DFT results

* MnSi$_{2}$, thin (001)-oriented layer, about 15 Å thick, with gold in place of the outermost silicon: PBEsol+SOC net moment 0.38 μB per atom
* monoclinic BiMnS$_{2}$Br (space group C2/m, #12), (100) slab, 6.2 Å thick layer: DFT-r2SCAN (remark: not the ground state) net moment 1.00 μB per atom
* tetragonal VErO$_{4}$ (space group I4$_{1}$/a, #88), (001) slab, 5.5 Å thick layer: DFT-r2SCAN net moment 0.50 μB per atom
* tetragonal Ga$_{5}$Mn$_{2}$Ti (space group I4/mmm, #139): DFT-r2SCAN net moment 0.73 μB per atom
* orthorhombic FeSbO$_{4}$ (space group Cmmm, #65): DFT-HSE06 net moment 0.83 μB per atom
* tetragonal NpAsS (space group P4/nmm, #129): PBEsol+D3(BJ) net moment 1.21 μB per atom
* tetragonal GaAlFe$_{4}$Cr$_{2}$ (space group P-4m2, #115): DFT-PBEsol (remark: doubtful) net moment 0.64 μB per atom
* L12 Pt$_{3}$Mn, (311) slab, 7.0 Å thick layer: DFT-HSE06 net moment 1.28 μB per atom
* monoclinic Sn$_{2}$VS$_{5}$Se (space group Cm, #8), nanosheet, layer count 1: rVV10 (remark: doubtful: the smearing may have much effect on the result) net moment 0.11 μB per atom
* hexagonal Mn$_{2}$Ge (space group P-62m, #189), (10-10) slab, 11.1 Å thick layer: DFT-r2SCAN net moment 2.29 μB per atom
* monoclinic Fe$_{4}$Mn$_{3}$ (space group C2/m, #12): TM net moment 1.60 μB per atom
* orthorhombic AlCo$_{3}$Mn$_{2}$ (space group Cmmm, #65): optB88-vdW net moment 1.34 μB per atom